First-principles data

We ran r2SCAN on an ordered alloy with indium at a site fraction x = 1/16 on the silicon sublattice of Si (Fd3̄m, #227) (cell formula Si₁₅In, SG F4̄3m, charge 0, tensile axis [111], other σ_ij = 0) and found that its shortest Si-Si distance (among the unstrained crystal's neighbours, at the highest stress) is 2.35 Å, its longest Si-Si distance (among the unstrained crystal's neighbours, at the highest stress) is 2.89 Å, its shortest Si-In distance (among the unstrained crystal's neighbours, at the highest stress) is 2.64 Å and its longest Si-In distance (among the unstrained crystal's neighbours, at the highest stress) is 2.69 Å.

We ran r2SCAN (VASP) on Si on C's site at the single Shockley stacking fault (3,1) on (0001) in SiC (P63mc) (4H polytype, Zhdanov numbers counted towards the Si face, charge 0) and found that its shortest Si-Si distance (on the site nearest the fault plane) is 2.146 Å, its displacement of Si off its site (on the site nearest the fault plane) is 0.02 Å, its shortest Si-Si distance (far from the fault) is 2.147 Å, its displacement of Si off its site (far from the fault) is 0.02 Å and its relaxation volume (far from the fault) is 15.7 Å³.